Computed values

* substitutional B on the C site with added H near the SiO2/4H-SiC{0001} interface, 6.4 Å deep in 4H-SiC, interface 1, Si-face (0001) 4H-SiC/SiO2: HSE (remark: one site in one model; one charge is only metastable; this method missed its lab check) position of the 0/-1 charge transition level relative to the valence-band maximum of 4H-SiC 3.49 eV